Calculated properties

Task: estimate the AM05 result for VFeP [F-43m, no. 216] (remark: doubtful: the gap is so narrow that the bands may be inverted).
Answer: electron effective mass m* 0.40 m_e

Q: What does DFT-PBEsol give for HfZr3O8 [Amm2] (+5.4% shear strain between [001] and [010])?
A: The electron effective mass m* is 0.80 m_e.